Computed values

cassiterite (SnO2), S dopant on an O site, uncharged defects, concentration 1×10^20 cm^-3
functional: HSE06 (partly with r2SCAN force constants) + T-matrix and Boltzmann transport
remark: the same calculation in r2SCAN missed its lab check
mean phonon-defect scattering rate from the force-constant change alone (1.5 THz): 0.73 ns⁻¹
mean phonon-defect scattering rate from the force-constant change alone (2 THz): 3.0 ns⁻¹
mean phonon-defect scattering rate from the force-constant change alone (3 THz): 53 ns⁻¹
mean phonon-defect scattering rate from the force-constant change alone (4 THz): 56 ns⁻¹
mean phonon-defect scattering rate from the force-constant change alone (6 THz): 62 ns⁻¹
mean phonon-defect scattering rate from the force-constant change alone (8 THz): 80 ns⁻¹